First-principles data

Compound	Symmetry	observed	Method	Result
rhombohedral MgBi₂Te₄	R-3m, rhombohedral	-	r2SCAN+rVV10 shifted to the HSE06 gap	refractive index for 589 nm light polarised normal to the c axis 5.76; index of refraction along c at a wavelength of 589 nm 5.21
monoclinic U₂Tl₃KS₆	C2/m, monoclinic	-	r2SCAN+rVV10 shifted to the HSE06 gap	589 nm refractive index for polarization 10° off the c-axis 2.57; refractive index n_b at 589 nm 2.69; refractive index for 589 nm light polarised at an angle of 25° to the a-axis 2.71
triclinic C₈H₁₄NO₇V	P-1, triclinic	-	r2SCAN+rVV10 shifted to the HSE06 gap	589 nm refractive index for polarization 4° off the c-axis 1.66; refractive index for 589 nm light polarised at an angle of 53° to the a-axis 1.69; refractive index n at 35° from [010] (λ = 589 nm) 1.93
CaPdPt2O6	Cmmm	-	r2SCAN shifted to the HSE06 gap	index of refraction along a at a wavelength of 589 nm 2.92; refractive index n_b at 589 nm 2.96; index of refraction along c at a wavelength of 589 nm 3.19
trigonal NpScMgO₆	P-31c, trigonal	-	r2SCAN shifted to the HSE06 gap	refractive index for 589 nm light polarised normal to the c axis 2.34; index of refraction along c at a wavelength of 589 nm 2.24
tetragonal GdNaOSe	I-4m2, tetragonal	-	r2SCAN shifted to the HSE06 gap	refractive index for 589 nm light polarised normal to the c axis 2.26; index of refraction along c at a wavelength of 589 nm 2.22
Rb2CrI5	Cm	-	r2SCAN+U+rVV10 shifted to the HSE06 gap	refractive index for 589 nm light polarised at an angle of 24° to the a-axis 2.00; 589 nm refractive index for polarization 57° off the c-axis 2.21; refractive index n at 37° from [010] (λ = 589 nm) 2.24
Li2NbCl6	Pnnm	-	r2SCAN shifted to the HSE06 gap	index of refraction along a at a wavelength of 589 nm 1.90; refractive index n_b at 589 nm 1.94; index of refraction along c at a wavelength of 589 nm 1.91
double perovskite IrCoLa₂O₆	-	-	r2SCAN+U shifted to the HSE06 gap	refractive index n_b at 589 nm 1.32; refractive index n for 589 nm light polarised nearly normal to the b–c plane 1.80; 589 nm refractive index for polarization 6° off the c-axis 2.16
K3Nd3PaS8	R-3m	-	r2SCAN+rVV10 shifted to the HSE06 gap	refractive index for 589 nm light polarised normal to the c axis 2.12; index of refraction along c at a wavelength of 589 nm 2.03
monoclinic VHgCsBr₆	C2, monoclinic	-	r2SCAN+U+rVV10 shifted to the HSE06 gap	589 nm refractive index for polarization 26° off the c-axis 1.89; refractive index for 589 nm light polarised at an angle of 27° to the a-axis 1.99; principal refractive index at 589 nm approximately along b* 2.01
monoclinic RuAlCa₂O₆	C2/m, monoclinic	-	r2SCAN shifted to the HSE06 gap	589 nm refractive index for polarization 12° off the c-axis 2.59; refractive index for 589 nm light polarised at an angle of 23° to the a-axis 2.62; refractive index n_b at 589 nm 2.64
orthorhombic SnCa₂O₄	Pccn, orthorhombic	-	r2SCAN shifted to the HSE06 gap	index of refraction along a at a wavelength of 589 nm 1.87; refractive index n_b at 589 nm 1.88; index of refraction along c at a wavelength of 589 nm 1.89
orthorhombic C₂H₆O₂S	Cmcm, orthorhombic	-	r2SCAN+rVV10 shifted to the HSE06 gap	index of refraction along a at a wavelength of 589 nm 1.62; refractive index n_b at 589 nm 1.61; index of refraction along c at a wavelength of 589 nm 1.59
orthorhombic UTeO₅	Pbcm, orthorhombic	UTeO5 (schmitterite): refractive index 2.05 (single crystal, at 589 nm, middle principal value)	r2SCAN+rVV10 shifted to the HSE06 gap	index of refraction along a at a wavelength of 589 nm 2.14; refractive index n_b at 589 nm 2.12; index of refraction along c at a wavelength of 589 nm 2.24
K2Se5S4	P1	-	r2SCAN+rVV10 shifted to the HSE06 gap	589 nm refractive index for polarization 45° off the c-axis 2.59; refractive index for 589 nm light polarised at an angle of 30° to the a-axis 3.04; refractive index n at 42° from [010] (λ = 589 nm) 3.22